First-principles data

## ZnAl2Te4 [Fd-3m]
r²SCAN+rVV10 results
effective mass of electrons: 0.47 m_e

## RbMoBr₆ [C2/c]
r²SCAN+U+rVV10 results
effective mass of electrons: 0.60 m_e

## KSbCl4 [C2/c]
r²SCAN+rVV10 results
effective mass of electrons: 1.80 m_e

## Cs₂H₂Cl₃F [Fmm2]
r²SCAN+rVV10 results
effective mass of electrons: 0.49 m_e

## Ca₂Fe₂O₅ [Pbam]
r²SCAN+U results
effective mass of electrons: 1.70 m_e

## KTcCl₅ [P1̄]
r²SCAN+rVV10 results
effective mass of electrons: 1.30 m_e

## KCaCuH4 [P21/m]
DFT (r2SCAN) results
effective mass of electrons: 0.73 m_e

## Pb2Te2O7 [Cm]
DFT (r2SCAN) results
effective mass of electrons: 0.86 m_e

## K₆PaO₆ [R3̄]
DFT (r2SCAN) results
effective mass of electrons: 21.00 m_e

## BaNpO₃ [Pm3̄m]
DFT (r2SCAN) results
effective mass of electrons: 1.60 m_e

## K₂Cm₂Ti₃O₁₀ [I4/mmm]
DFT (r2SCAN) results
effective mass of electrons: 0.68 m_e

## KLaPdO₃ [C2/m]
DFT (r2SCAN) results
effective mass of electrons: 0.50 m_e

## FeCr(PO₄)₂ [R3]
r²SCAN+U results
effective mass of electrons: 7.90 m_e

## (H3O)TcO4 [P1]
r²SCAN+rVV10 results
effective mass of electrons: 4.10 m_e

## KGdSeS [R3m]
r²SCAN+rVV10 results
effective mass of electrons: 0.70 m_e

## Li₂WF₆ [P4₂/mnm]
r²SCAN+U results
effective mass of electrons: 22.00 m_e

## zincblende InN
HSE06 with spin–orbit coupling results
effective mass of electrons: 0.06 m_e
experiment: electron mass = 0.04 m_e (zincblende)

## La₂HAsO [I4̄m2]
DFT (r2SCAN) results
effective mass of electrons: 0.57 m_e

## RbKWS₄ [P2₁/m]
r²SCAN+rVV10 results
effective mass of electrons: 1.90 m_e

## PtC4O2N2H10Cl2 [P-1]
r²SCAN+rVV10 results
effective mass of electrons: 3.30 m_e

## Ca₂FeN₂ [Pnma]
DFT (r2SCAN) results
effective mass of electrons: 1.30 m_e

## Tl3AsS3 [R3m]
r²SCAN+rVV10 results
effective mass of electrons: 0.43 m_e

## Sc₂O₂S [P6₃/mmc]
DFT (r2SCAN) results
effective mass of electrons: 0.83 m_e

## KNiPaO₄ [Imma]
r²SCAN+U results
effective mass of electrons: 21.00 m_e

## ZnSO₄ [Pmn2₁]
DFT (r2SCAN) results
effective mass of electrons: 0.46 m_e

## KHg₂F₈ [C2/m]
r²SCAN+rVV10 results
effective mass of electrons: 21.00 m_e

## Cs₂CaU₂O₇ [I4/mmm]
r²SCAN+U results
effective mass of electrons: 5.30 m_e

## CuCoBr₄ [I4̄]
r²SCAN+U+rVV10 results
effective mass of electrons: 7.90 m_e

## MnTaO3F [P-1]
r²SCAN+U results
effective mass of electrons: 2.70 m_e

## ZnIn2TiO6 [R3]
DFT (r2SCAN) results
effective mass of electrons: 0.41 m_e

## C₇H₅Br₂NO [P2₁2₁2₁]
r²SCAN+rVV10 results
effective mass of electrons: 5.90 m_e

## Ba₃AsN [Pm3̄m]
r²SCAN+rVV10 results
effective mass of electrons: 0.34 m_e